HISS predicts that oxygen vacancy near the SiO<sub>2</sub>/Si(001) interface (5.4 Å into the amorphous SiO2 from interface 2, at a site bonded to 2 Si, Fermi level at the VBM of Si, against O2 molecules) (remark: one site in one model; not checked against measurements) has a formation energy of the defect with charge q = 0 of 5.17 eV. r²SCAN+rVV10//rev-vdW-DF2 predicts that the reaction NH2NH* → NHNH* + H* on Ru(10-15) (remark: the same calculation in rev-vdW-DF2 missed its lab check) has an energy barrier for the surface reaction from the adsorbed initial state of 0.81 eV. rev-vdW-DF2 predicts that CH<sub>2</sub>(a) → CH(a) + H(a) on the Mo(110) facet has a transition-state C–H bond length for the bond being broken of 1.51 Å, a modulus of the imaginary harmonic frequency of the transition structure on a rigid slab of 917 cm-1, a q<sub>Bader</sub>(ads) at the TS of -1.00 e and an E<sub>ZPE</sub>(TS) − E<sub>ZPE</sub>(IS) of -0.07 eV. r²SCAN+rVV10 on rev-vdW-DF2 geometries predicts that an ordered monolayer of the alkene C14H12 (Si-H* + R-CH=CH2 → Si-CH2CH2R*, R = biphenyl-4-yl) on Si(111):H (1 H per topmost Si) (remark: not checked against measurements; a small difference, which magnifies errors) has a differential reaction energy per molecule from 3.13 to 3.91 molecules/nm² (negative = favorable) of -2.8 eV and a differential reaction energy per molecule from 3.91 to 5.21 molecules/nm² (negative = favorable) of -0.8 eV. r²SCAN+rVV10 gives the removal of one surface atom as H2O(g) on α-SiO<sub>2</sub>(0001) (quartz, bare siloxane termination + 7.0 adsorbed HBr per nm²) (1.44 nm² cell) (remark: not checked against measurements; a rebuilt layer, which a real surface needn't reach; an upper bound) an E<sub>removal</sub> (easiest site found, any ligands from the surface) of 0.69 eV. r²SCAN predicts that brittle cleavage along a (111) sheet of Ge solutes occupying Al lattice sites in cubic Al (aluminium) (Fm-3m, no. 225) (3.63 Ge per nm² or 1 per 4 primitive cells of the plane, neutral cell, cut between atomic planes 2.30 Å apart) (remark: not checked against measurements) has a relaxed W<sub>sep</sub> (total for the two surfaces) of 1.642 J m-2. CCSD(T)//PBE0-D3(BJ) gives the gas-phase reaction Si(tBu)(OMe)3 → SiH(OMe)3 + Me2C=CH2 (remark: not checked against measurements) a heat of reaction at 298 K (ΔH, negative if exothermic) of 108.6 kJ/mol. PBEsol on HSE06 geometries predicts that a Si dangling bond (backed by three N) (charge -1; 2.5 Å into the amorphous Si3N4 from the interface; nearest its centre are Si at 0.0 Å, N at 1.8 Å and N at 1.9 Å) in a stack of SiO<sub>2</sub>-on-Si<sub>3</sub>N<sub>4</sub> structure (model no. 2) (remark: atoms' shifts narrowly missed their lab check; one small model of the interface) has an initial-state contribution to the defect-induced N 1s binding-energy shift of an atom 3.7 Å from the defect's center of -0.76 eV, a defect-induced ΔE<sub>B</sub>(N 1s) (initial state, one atom 3.8 Å from the defect center, lower of 2 distinct values there) of -0.67 eV and a defect-induced N 1s XPS binding energy shift in the initial-state approximation for the one atom of the higher-valued of 2 types located 3.8 Å from the center of the defect of -0.57 eV. HSE06-D3//r²SCAN+rVV10 predicts that ZrCl<sub>4</sub> adsorbed at the bare (010) face of β-Ga<sub>2</sub>O<sub>3</sub> (coverage 0.73 per nm², reacted: split into ZrCl3 (on Ga and O) and Cl (on Ga), 1 Zr-Cl bond opened) (remark: not checked against measurements; the surface is metastable, as it has a lower form; other products may be lower) has a reaction energy for chemisorption from the gas, with reaction at the surface (negative = exothermic) of -4.71 eV. LAK on r²SCAN geometries predicts that an In atom (bonded to 5 O; 3.57 Å from the defect) at interstitial H (charge -1; as H on metal; nearest metals Ga at 1.7 Å, In at 2.0 Å, In at 2.4 Å, In at 3.2 Å and Ga at 3.4 Å) in low-density amorphous InGaZnO<sub>4</sub> (4.75 g/cm³) (remark: such values missed their lab check, which had only other elements; a learned potential made the glass; usually not the lowest form at this charge) has a C_Q(¹¹⁵In) of 136 MHz. ωB97M-V/SMD//B3LYP-D4 gives the second intermediate in the aqueous cleavage of the Si-N bond of Si(NH2)3-NHSiH3 (a cluster model of silicon nitride) by H2F3⁻ (3 further explicit waters, etchant at 1 mol/L, associative path; at this point: adduct) a Wiberg bond index of the Si–N bond to the leaving group of 0.53, a net atomic charge of the silicon centre from intrinsic atomic orbitals of 1.77 e, an IAO-derived partial atomic charge on the N being displaced of -0.99 e and a Si-F WBO (newly formed bond) of 0.48. r²SCAN+rVV10//rev-vdW-DF2 gives the surface reaction Ir(CH<sub>2</sub>CHCH)(CO)<sub>3</sub>_ads → Ir(CO)<sub>3</sub>_ads + CH<sub>2</sub>CHCH_ads at the Al/Ir-terminated (110) surface of IrAl (remark: the same calculation in rev-vdW-DF2 missed its lab check) an energy barrier for the surface reaction from the adsorbed initial state of 0.35 eV. harmonic transition-state theory on r²SCAN+rVV10//rev-vdW-DF2 predicts that *SiBr<sub>2</sub>Cl<sub>2</sub> → *SiBrCl<sub>2</sub> + *Br on TaSi<sub>2</sub>(10-12) (Si-terminated) (remark: the same calculation in rev-vdW-DF2 missed its lab check on barriers) has a log10 k<sub>fwd</sub> (s⁻¹) at 200 °C of 7.9, a log10 k<sub>fwd</sub> (s⁻¹) at 300 °C of 8.7, a log10 k<sub>fwd</sub> (s⁻¹) at 400 °C of 9.3, a log10(k<sub>rev</sub>/s⁻¹) at 300 °C, per site at unit coverages of -2.8 and a log10 of the reaction probability per gas-surface collision at 300 °C of -4.4. HSE06 on r²SCAN geometries predicts that an O atom (bonded to 2 In and 2 Ga at 1.90 to 2.46 Å) in non-crystalline In-Ga oxide of metal composition In:Ga = 2:1 (defect-free, quenched sample 2) (remark: such values missed their lab check; a learned potential made the glass) has a ¹⁷O NMR quadrupolar coupling parameter C_Q of -3.97 MHz. r²SCAN ΔSCF predicts that a Ga atom (neighbours O at 1.82, 1.87 and 1.94 Å; H at 1.56 Å; nearest metal Zn at 3.02 Å; 1.56 Å from the defect) at an O vacancy holding two H (charge +2; as one H on metal and a hydroxyl; the missing O was bonded to 3 Ga; nearest metals Ga at 1.8 Å, Ga at 2.4 Å, Ga at 2.8 Å, Ga at 2.9 Å and Ga at 3.1 Å) in amorphous oxide with a metal composition of In:Ga:Zn = 1:4:1 (remark: not checked against measurements; a learned potential made the glass; without the cell's charged background, about 0.2 eV higher per unit of positive charge) has a Ga 2p core-level binding energy shift relative to the Ga average in the defect-free film of 0.02 eV. r²SCAN predicts that an interface-adjacent O vacancy in the SiO<sub>2</sub>/4H-SiC(11-20) heterostructure (1.7 Å into the amorphous SiO2 from interface 2, at a site bonded to 2 Si, Fermi level at the VBM of 4H-SiC, against O2 molecules) (remark: one site in one model; the defect moves or rebonds away from this site; not checked against measurements) has a formation energy of the defect with charge q = +2 of 4.37 eV and a formation energy of the defect with charge q = +1 of 5.07 eV.